{"formula": "Lu₃Pd intermetallic", "sg": "No. 62", "case": "(110)-oriented surface", "xc": "r2SCAN", "surface energy per unit area [J m⁻²]": 1.2}
{"formula": "Fe₅Co₄ intermetallic", "sg": "No. 139", "case": "(105)-oriented surface", "xc": "r2SCAN", "surface energy per unit area [J m⁻²]": 2.9}
{"formula": "Sc₃Ni₂Al₄ intermetallic", "sg": "No. 174", "case": "(112̄0)-oriented surface, spin polarization neglected", "xc": "r2SCAN", "surface energy per unit area [J m⁻²]": 1.7}
{"formula": "ZrTiAg intermetallic", "sg": "No. 107", "case": "(107)-oriented surface", "xc": "r2SCAN", "surface energy per unit area [J m⁻²]": 1.7}
{"formula": "V6GeSi", "sg": "Pm-3", "case": "(211) surface", "xc": "r2SCAN", "surface energy per unit area [J m⁻²]": 2.4}
{"formula": "scandium iridium antimonide Sc₆IrSb₂", "sg": "No. 189", "case": "(101̄0)-oriented surface", "xc": "r²SCAN+rVV10", "surface energy per unit area [J m⁻²]": 1.2}
{"formula": "platinum telluride Pt₃Te₂", "sg": "No. 63", "case": "(111)-oriented surface", "xc": "r2SCAN", "remark": "perhaps lowered by a distortion", "surface energy per unit area [J m⁻²]": 0.2}
{"formula": "calcium zirconium titanium oxide Ca₈ZrTi₇O₂₄", "sg": "No. 87", "case": "(110)-oriented surface", "xc": "r2SCAN", "surface energy per unit area [J m⁻²]": 1.1}
{"formula": "Hf₅NiSn₃ intermetallic", "sg": "No. 193", "case": "(112̄2)-oriented surface, spin polarization neglected", "xc": "LDA", "surface energy per unit area [J m⁻²]": 1.8}
{"formula": "RaTaSe3", "sg": "P63/mmc", "case": "(11-20) surface", "xc": "r²SCAN+rVV10", "surface energy per unit area [J m⁻²]": 0.5}
{"formula": "BaPt", "sg": "P63/mmc", "case": "(10-12) surface", "xc": "r2SCAN", "surface energy per unit area [J m⁻²]": 0.7}
{"formula": "Zr₂NiAl₃ intermetallic", "sg": "No. 166", "case": "(213̄1)-oriented surface", "xc": "r²SCAN+rVV10", "surface energy per unit area [J m⁻²]": 2.2}
{"formula": "cesium triiodide (CsI₃)", "sg": "No. 62", "case": "(111)-oriented surface", "xc": "r²SCAN+rVV10", "surface energy per unit area [J m⁻²]": 0.2}
{"formula": "Y2Ni2Cu", "sg": "Immm", "case": "(112) surface, no spin", "xc": "PBEsol", "surface energy per unit area [J m⁻²]": 1.4}
{"formula": "Ga₁₆MoTe₇Se₃₂(001) surface", "sg": "No. 87", "xc": "r2SCAN", "surface energy per unit area [J m⁻²]": 0.6}
{"formula": "Y₂CoSn₆ intermetallic", "sg": "No. 65", "case": "(150)-oriented surface, spin polarization neglected", "xc": "r2SCAN", "surface energy per unit area [J m⁻²]": 0.9}
{"formula": "CuZn2AlSe4", "sg": "I-4", "case": "(100) surface", "xc": "r²SCAN+rVV10", "surface energy per unit area [J m⁻²]": 0.9}
{"formula": "MgNiIn intermetallic", "sg": "No. 70", "case": "(111)-oriented surface, spin polarization neglected", "xc": "PBEsol", "surface energy per unit area [J m⁻²]": 1.2}
{"formula": "orthorhombic magnesium silicon nitride(120) surface", "sg": "No. 33", "xc": "r²SCAN+rVV10", "surface energy per unit area [J m⁻²]": 2.5}
{"formula": "AuZnGa intermetallic", "sg": "No. 216", "case": "(110)-oriented surface", "xc": "r2SCAN", "surface energy per unit area [J m⁻²]": 0.9}
{"formula": "tantalum aluminum germanide Ta₁₈AlGe₁₁", "sg": "No. 5", "case": "(001)-oriented surface", "xc": "r2SCAN", "surface energy per unit area [J m⁻²]": 1.8}
{"formula": "tin telluride Sn₅Te₆", "sg": "No. 12", "case": "(101̄)-oriented surface", "xc": "r2SCAN", "surface energy per unit area [J m⁻²]": 0.2}
{"formula": "InGe₆Se₈(0001) surface", "sg": "No. 148", "xc": "r²SCAN+rVV10", "surface energy per unit area [J m⁻²]": 0.2}
{"formula": "niobium gallium antimonide Nb₅Ga₂Sb", "sg": "No. 140", "case": "(213)-oriented surface", "xc": "r2SCAN", "surface energy per unit area [J m⁻²]": 2.1}
{"formula": "SrCdAl3", "sg": "I-4m2", "case": "(110) surface", "xc": "r2SCAN", "surface energy per unit area [J m⁻²]": 1.0}
{"formula": "chromium titanium aluminum carbide (TiCr₂AlC₂)", "sg": "No. 194", "case": "(0001)-oriented surface", "xc": "r2SCAN", "surface energy per unit area [J m⁻²]": 2.3}
{"formula": "D019 Mn₃Ga(0001) surface", "xc": "r2SCAN", "surface energy per unit area [J m⁻²]": 1.4}
{"formula": "rubidium thallium oxide Rb₃TlO₃", "sg": "No. 14", "case": "(001)-oriented surface", "xc": "r2SCAN", "surface energy per unit area [J m⁻²]": 0.3}
{"formula": "LaIr2Ge2", "sg": "P4/nmm", "case": "(103) surface", "xc": "r²SCAN+rVV10", "surface energy per unit area [J m⁻²]": 1.6}
{"formula": "SrSi₂B₂O₈(011̄) surface", "sg": "No. 2", "xc": "r²SCAN+rVV10", "surface energy per unit area [J m⁻²]": 1.0}
{"formula": "erbium molybdenum sulfide ErMo₆S₈", "sg": "No. 148", "case": "(213̄1)-oriented surface", "xc": "r2SCAN", "remark": "perhaps lowered by a distortion", "surface energy per unit area [J m⁻²]": 0.7}
{"formula": "copper gallium sulfide Cu₂GaS₃", "sg": "No. 9", "case": "(010)-oriented surface", "xc": "r2SCAN", "surface energy per unit area [J m⁻²]": 0.6}